DFT results

At the HSE06 with spin–orbit coupling level, CB electrons in Zn$_{3}$(BO$_{3}$)$_{2}$ in P$\bar{1}$ shows a highest power factor over relaxation time (300 K) of 2.8 ×10¹⁰ W/(m K² s), a highest power factor over relaxation time (600 K) of 7.9 ×10¹⁰ W/(m K² s) and a highest power factor over relaxation time (900 K) of 15 ×10¹⁰ W/(m K² s). At the HSE06 with spin–orbit coupling level, CB electrons in ZnSnSbAs in R3m shows a highest power factor over relaxation time (300 K) of 7.3 ×10¹⁰ W/(m K² s), a highest power factor over relaxation time (600 K) of 21 ×10¹⁰ W/(m K² s) and a highest power factor over relaxation time (900 K) of 38 ×10¹⁰ W/(m K² s). According to r2SCAN with spin–orbit coupling, p-type carriers in Tb$_{2}$MgGe$_{2}$ in P4/mbm (remark: The undoped crystal's own electrons and holes change the coefficient by 10 μV/K or more up to 10²¹ per cm³ at 300 K, up to 10²¹ at 600 K and up to 10²¹ at 900 K, and the second set's often at heavier doping and lower temperature too. Those values hang on the overlap, and on giving electrons and holes the same relaxation time. r2SCAN can close a real gap. In the DFT code and without spin-orbit coupling, HSE06 gives these bands no gap) has a highest power factor over relaxation time (300 K) of 0.11 ×10¹⁰ W/(m K² s), a highest power factor over relaxation time (600 K) of 0.28 ×10¹⁰ W/(m K² s) and a highest power factor over relaxation time (900 K) of 0.59 ×10¹⁰ W/(m K² s). At the r2SCAN with spin–orbit coupling level, holes in Li4TaNb3O12 in R3 shows a highest power factor over relaxation time (300 K) of 18 ×10¹⁰ W/(m K² s), a highest power factor over relaxation time (600 K) of 26 ×10¹⁰ W/(m K² s) and a highest power factor over relaxation time (900 K) of 28 ×10¹⁰ W/(m K² s). According to r2SCAN with spin–orbit coupling, p-type carriers in C$_{4}$H$_{18}$Cl$_{6}$Hg$_{3}$N$_{2}$O$_{2}$S$_{2}$ in P$\bar{1}$ (remark: The holes are so heavy that they may hop rather than move in bands, which the calculation assumes) has a highest power factor over relaxation time (300 K) of 6.4 ×10¹⁰ W/(m K² s), a highest power factor over relaxation time (600 K) of 6.4 ×10¹⁰ W/(m K² s) and a highest power factor over relaxation time (900 K) of 7.1 ×10¹⁰ W/(m K² s). According to HSE06 with spin–orbit coupling, CB electrons in ordered Ga$_{0.5}$Al$_{0.5}$PS$_{4}$ in P222 has a highest power factor over relaxation time (300 K) of 13 ×10¹⁰ W/(m K² s), a highest power factor over relaxation time (600 K) of 18 ×10¹⁰ W/(m K² s) and a highest power factor over relaxation time (900 K) of 23 ×10¹⁰ W/(m K² s). According to r2SCAN with spin–orbit coupling, electrons in BaAg2Hg2O4 in P4/nbm has a highest power factor over relaxation time (with a coefficient of at least 100 microvolt per K, 300 K) of 2.3 ×10¹⁰ W/(m K² s), a highest power factor over relaxation time (with a coefficient of at least 100 microvolt per K, 600 K) of 6.3 ×10¹⁰ W/(m K² s) and a highest power factor over relaxation time (with a coefficient of at least 100 microvolt per K, 900 K) of 13 ×10¹⁰ W/(m K² s). According to hybrid DFT (HSE06), electrons in Ba3Al3P5 in R-3c has a highest power factor over relaxation time (300 K) of 6.4 ×10¹⁰ W/(m K² s), a highest power factor over relaxation time (600 K) of 8.2 ×10¹⁰ W/(m K² s) and a highest power factor over relaxation time (900 K) of 9.2 ×10¹⁰ W/(m K² s). According to HSE06 with spin–orbit coupling, CB electrons in thortveitite-type In$_{2}$Ge$_{2}$O$_{7}$ in C2/m has a highest power factor over relaxation time (300 K) of 2.2 ×10¹⁰ W/(m K² s), a highest power factor over relaxation time (600 K) of 6.1 ×10¹⁰ W/(m K² s) and a highest power factor over relaxation time (900 K) of 11 ×10¹⁰ W/(m K² s). At the r2SCAN with spin–orbit coupling level, holes in Sn3O4 in P21/c shows a highest power factor over relaxation time (300 K) of 20 ×10¹⁰ W/(m K² s), a highest power factor over relaxation time (600 K) of 41 ×10¹⁰ W/(m K² s) and a highest power factor over relaxation time (900 K) of 55 ×10¹⁰ W/(m K² s). According to HSE06 with spin–orbit coupling, holes in NbV3O10 in P-4m2 has a highest power factor over relaxation time (300 K) of 6.1 ×10¹⁰ W/(m K² s), a highest power factor over relaxation time (600 K) of 14 ×10¹⁰ W/(m K² s) and a highest power factor over relaxation time (900 K) of 20 ×10¹⁰ W/(m K² s). At the HSE06 with spin–orbit coupling level, holes in AgPdO2 in P2/m shows a highest power factor over relaxation time (300 K) of 14 ×10¹⁰ W/(m K² s), a highest power factor over relaxation time (600 K) of 30 ×10¹⁰ W/(m K² s) and a highest power factor over relaxation time (900 K) of 43 ×10¹⁰ W/(m K² s). At the r2SCAN with spin–orbit coupling level, CB electrons in KNdTe$_{2}$ in R$\bar{3}$m shows a highest power factor over relaxation time (300 K) of 13 ×10¹⁰ W/(m K² s), a highest power factor over relaxation time (600 K) of 35 ×10¹⁰ W/(m K² s) and a highest power factor over relaxation time (900 K) of 62 ×10¹⁰ W/(m K² s). According to HSE06 with spin–orbit coupling, p-type carriers in BaAl$_{2}$Si$_{3}$O$_{4}$N$_{4}$ in Cmc2$_{1}$ has a highest power factor over relaxation time (300 K) of 10 ×10¹⁰ W/(m K² s), a highest power factor over relaxation time (600 K) of 16 ×10¹⁰ W/(m K² s) and a highest power factor over relaxation time (900 K) of 18 ×10¹⁰ W/(m K² s). At the HSE06 with spin–orbit coupling level, CB electrons in Sr$_{2}$AlO$_{3}$F in P4/nmm shows a highest power factor over relaxation time (300 K) of 2.9 ×10¹⁰ W/(m K² s), a highest power factor over relaxation time (600 K) of 7.5 ×10¹⁰ W/(m K² s) and a highest power factor over relaxation time (900 K) of 15 ×10¹⁰ W/(m K² s). According to HSE06 with spin–orbit coupling, p-type carriers in orthorhombic KCdF$_{3}$ has a highest power factor over relaxation time (300 K) of 35 ×10¹⁰ W/(m K² s), a highest power factor over relaxation time (600 K) of 64 ×10¹⁰ W/(m K² s) and a highest power factor over relaxation time (900 K) of 84 ×10¹⁰ W/(m K² s). According to HSE06 with spin–orbit coupling, CB electrons in Rb$_{2}$AgAsS$_{4}$ in P$\bar{1}$ has a highest power factor over relaxation time (300 K) of 4.1 ×10¹⁰ W/(m K² s), a highest power factor over relaxation time (600 K) of 12 ×10¹⁰ W/(m K² s) and a highest power factor over relaxation time (900 K) of 21 ×10¹⁰ W/(m K² s). According to HSE06 with spin–orbit coupling, holes in InPO4·H2O in P-1 (remark: The holes are so heavy that they may hop rather than move in bands, which the calculation assumes) has a highest power factor over relaxation time (300 K) of 11 ×10¹⁰ W/(m K² s), a highest power factor over relaxation time (600 K) of 13 ×10¹⁰ W/(m K² s) and a highest power factor over relaxation time (900 K) of 13 ×10¹⁰ W/(m K² s). At the r2SCAN with spin–orbit coupling level, p-type carriers in Ca$_{2}$V$_{2}$O$_{7}$ in P$\bar{1}$ (remark: The holes are so heavy that they may hop rather than move in bands, which the calculation assumes) shows a highest power factor over relaxation time (300 K) of 4.9 ×10¹⁰ W/(m K² s), a highest power factor over relaxation time (600 K) of 6.3 ×10¹⁰ W/(m K² s) and a highest power factor over relaxation time (900 K) of 7.1 ×10¹⁰ W/(m K² s). At the HSE06 with spin–orbit coupling level, CB electrons in Li$_{2}$IrGa in F$\bar{4}$3m shows a highest power factor over relaxation time (300 K) of 1.0 ×10¹⁰ W/(m K² s), a highest power factor over relaxation time (600 K) of 4.2 ×10¹⁰ W/(m K² s) and a highest power factor over relaxation time (900 K) of 9.0 ×10¹⁰ W/(m K² s). According to r2SCAN with spin–orbit coupling, CB electrons in Pb$_{3}$TiO$_{6}$ in Cmc2$_{1}$ has a highest power factor over relaxation time (300 K) of 3.3 ×10¹⁰ W/(m K² s), a highest power factor over relaxation time (600 K) of 7.8 ×10¹⁰ W/(m K² s) and a highest power factor over relaxation time (900 K) of 10 ×10¹⁰ W/(m K² s). At the r2SCAN with spin–orbit coupling level, p-type carriers in ordered Ba$_{1.5}$Sr$_{0.5}$NF in Cm (remark: The undoped crystal's own electrons and holes change the coefficient by 10 μV/K or more up to 10¹⁸ per cm³ at 900 K, and the second set's often at heavier doping and lower temperature too. Those values hang on the gap, and on giving electrons and holes the same relaxation time. r2SCAN usually makes a gap too narrow. HSE06 gives these bands a gap of 2.14 eV; The holes are so heavy that they may hop rather than move in bands, which the calculation assumes) shows a highest power factor over relaxation time (300 K) of 13 ×10¹⁰ W/(m K² s), a highest power factor over relaxation time (600 K) of 14 ×10¹⁰ W/(m K² s) and a highest power factor over relaxation time (900 K) of 14 ×10¹⁰ W/(m K² s). At the r2SCAN with spin–orbit coupling level, holes in AgInS2 in Pna21 (remark: The undoped crystal's own electrons and holes change the coefficient by 10 μV/K or more up to 10¹⁸ per cm³ at 900 K, and the second set's often at heavier doping and lower temperature too. Those values hang on the gap, and on giving electrons and holes the same relaxation time. r2SCAN usually makes a gap too narrow. HSE06 gives these bands a gap of 1.61 eV) shows a highest power factor over relaxation time (with a coefficient of at least 100 microvolt per K, 300 K) of 9.7 ×10¹⁰ W/(m K² s). At the HSE06 with spin–orbit coupling level, CB electrons in Re$_{4}$Si$_{7}$ in Cm shows a highest power factor over relaxation time (with a coefficient of at least 100 microvolt per K, 300 K) of 8.1 ×10¹⁰ W/(m K² s). According to HSE06 with spin–orbit coupling, CB electrons in BiRuSe in P2$_{1}$/c has a highest power factor over relaxation time (300 K) of 8.7 ×10¹⁰ W/(m K² s), a highest power factor over relaxation time (600 K) of 27 ×10¹⁰ W/(m K² s) and a highest power factor over relaxation time (900 K) of 45 ×10¹⁰ W/(m K² s). According to HSE06 with spin–orbit coupling, CB electrons in Ca$_{3}$Cu$_{2}$Zn$_{2}$P$_{4}$ in P$\bar{3}$m1 has a highest power factor over relaxation time (300 K) of 14 ×10¹⁰ W/(m K² s), a highest power factor over relaxation time (600 K) of 44 ×10¹⁰ W/(m K² s) and a highest power factor over relaxation time (900 K) of 76 ×10¹⁰ W/(m K² s). At the r2SCAN with spin–orbit coupling level, CB electrons in alpha-cristobalite GeO$_{2}$ in P4$_{1}$2$_{1}$2 shows a highest power factor over relaxation time (300 K) of 2.8 ×10¹⁰ W/(m K² s), a highest power factor over relaxation time (600 K) of 7.7 ×10¹⁰ W/(m K² s) and a highest power factor over relaxation time (900 K) of 14 ×10¹⁰ W/(m K² s). According to HSE06 with spin–orbit coupling, CB electrons in ullmannite-type BiIrSe has a highest power factor over relaxation time (300 K) of 17 ×10¹⁰ W/(m K² s), a highest power factor over relaxation time (600 K) of 50 ×10¹⁰ W/(m K² s) and a highest power factor over relaxation time (900 K) of 82 ×10¹⁰ W/(m K² s). At the r2SCAN with spin–orbit coupling level, CB electrons in ordered Ba$_{0.5}$Sr$_{0.5}$CO$_{3}$ in C2/c shows a highest power factor over relaxation time (300 K) of 9.3 ×10¹⁰ W/(m K² s), a highest power factor over relaxation time (600 K) of 17 ×10¹⁰ W/(m K² s) and a highest power factor over relaxation time (900 K) of 21 ×10¹⁰ W/(m K² s). At the r2SCAN with spin–orbit coupling level, p-type carriers in ordered Mg$_{0.2}$Cd$_{0.8}$S in I$\bar{4}$ shows a highest power factor over relaxation time (300 K) of 18 ×10¹⁰ W/(m K² s), a highest power factor over relaxation time (600 K) of 48 ×10¹⁰ W/(m K² s) and a highest power factor over relaxation time (900 K) of 71 ×10¹⁰ W/(m K² s). According to HSE06 with spin–orbit coupling, p-type carriers in La$_{2}$ZnO$_{4}$ in Pnma has a highest power factor over relaxation time (300 K) of 11 ×10¹⁰ W/(m K² s), a highest power factor over relaxation time (600 K) of 16 ×10¹⁰ W/(m K² s) and a highest power factor over relaxation time (900 K) of 17 ×10¹⁰ W/(m K² s). According to HSE06 with spin–orbit coupling, CB electrons in Ca$_{4}$SbPO in I4mm has a highest power factor over relaxation time (with a coefficient of at least 100 microvolt per K, 600 K) of 7.4 ×10¹⁰ W/(m K² s) and a highest power factor over relaxation time (with a coefficient of at least 100 microvolt per K, 900 K) of 15 ×10¹⁰ W/(m K² s).